Calculated properties

At the r2SCAN+rVV10 level, orthorhombic SiSe2 (space group Ibam) (at 600 K) shows a frequency below which heat is carried (50%) of 104 cm-1 and a frequency below which heat is carried (90%) of 218 cm-1.